DFT results

Formula & System & Functional & Remark & Infrared intensity I⊥ (per cell, field perpendicular to the surface plane) [km/mol] \\
\hline
(101) surface of α-cristobalite SiO2 with 4.9 Q³ silanols/nm² & band of the Si-O stretch of OH bonded to Si (mixed with the wag of CH2 bonded to C and Ru; motion of the slab's own bonds; the higher in wavenumber of 2 such; one mode per cell) at the reacting site after the step O-H* + Ru(EtCp)(dmpd) → O-Ru(dmpd)* + EtCpH (dmpd = 2,4-dimethylpentadienyl), 1.6 nm² cell & r²SCAN+rVV10 & not checked against measurements; the product may have lower forms & 6.8 \\